DFT results

columbite-type manganese tantalate by r2SCAN+U -> electron effective mass along a 0.90 mₑ, m_e* along c 4.5 mₑ
BaSi₂P₂ in P4₂mc, no. 105 by r²SCAN -> ab-plane effective electron mass 0.43 mₑ, m_e* along c 1.5 mₑ
Rb₂AcPuTe₄ in P2/m, no. 10 by r2SCAN+rVV10 -> conduction-band effective mass at 2° from [101] 18 mₑ
Cs₂TlBiO₄ in I4̄, no. 82 by r²SCAN -> ab-plane effective electron mass 0.77 mₑ, m_e* along c 4.4 mₑ